Simulation summary

## NiAl [Pm-3m], P trapped at a vacancy of Al
RPBE on rescaled r2SCAN geometries results
remark: not checked against measurements; the lone vacancy reconstructs, with one Ni atom moved from its own site to a site of Al
base-10 logarithm of the number of vacancies per host atom needed to bind half of the phosphorus atoms at 100 °C: -61.7
base-10 logarithm of the number of vacancies per host atom needed to bind half of the phosphorus atoms at 400 °C: -33.6
base-10 logarithm of the number of vacancies per host atom needed to bind half of the phosphorus atoms at 800 °C: -20.6

## AlRu [#221], P bound to the Al vacancy
r2SCAN results
remark: not checked against measurements; the lone vacancy reconstructs, with one Ru atom moved from its own site to a site of Al
base-10 logarithm of the number of vacancies per host atom needed to bind half of the phosphorus atoms at 100 °C: -92.2
base-10 logarithm of the number of vacancies per host atom needed to bind half of the phosphorus atoms at 400 °C: -51.0
base-10 logarithm of the number of vacancies per host atom needed to bind half of the phosphorus atoms at 800 °C: -31.9

## Mo [#229], P–vacancy complex
PBEsol on rescaled r2SCAN geometries results
remark: not checked against measurements
base-10 logarithm of the number of vacancies per host atom needed to bind half of the phosphorus atoms at 100 °C: -96.8
base-10 logarithm of the number of vacancies per host atom needed to bind half of the phosphorus atoms at 400 °C: -54.0
base-10 logarithm of the number of vacancies per host atom needed to bind half of the phosphorus atoms at 800 °C: -34.2

## Ru [#194], P–vacancy complex
RPBE on rescaled r2SCAN geometries results
remark: not checked against measurements; the small cell strains the interstitial, raising its energy
base-10 logarithm of the number of vacancies per host atom needed to bind half of the phosphorus atoms at 100 °C: -74.8
base-10 logarithm of the number of vacancies per host atom needed to bind half of the phosphorus atoms at 400 °C: -42.3
base-10 logarithm of the number of vacancies per host atom needed to bind half of the phosphorus atoms at 800 °C: -27.2